Crystal, System, Functional, Remark, Result
"Si(100)(2×1)-H, one H per dimer atom, with F substituted for H at 6.8 nm⁻²", "one impact of a neutral 25 eV Ar atom, vertical incidence, aimed 0.1 Å from the highest Si, line passing 0.59 Å from an F at z = +1.5 Å and 0.10 Å from an Si at z = 0 (z up from the top), slab 0 K", r²SCAN molecular dynamics, "one trajectory, not a mean", maximum depth d_max of Ar below the topmost host atom (negative above it) -0.94 angstrom; projectile–F distance of closest approach 1.59 angstrom; projectile–Si distance of closest approach 2.21 angstrom; maximum recoil energy of any Si target atom 7.10 eV; maximum recoil energy of any F target atom 14.47 eV
β-Si3N4(0001) surface with 6.0 OH/nm² and 6.0 NH/nm², "one impact of a neutral 50 eV Ar atom, incident along the normal, on a line that passes 1.51 Å from H 1.1 Å above the top and 0.44 Å from H 0.5 Å above the top, slab at 0 K", r²SCAN molecular dynamics, "one trajectory, not a mean", maximum depth d_max of Ar below the topmost host atom (negative above it) 0.59 angstrom; projectile–H distance of closest approach 1.21 angstrom; projectile–N distance of closest approach 1.54 angstrom; projectile–O distance of closest approach 2.39 angstrom; projectile–Si distance of closest approach 1.95 angstrom; maximum recoil energy of any Si target atom 6.07 eV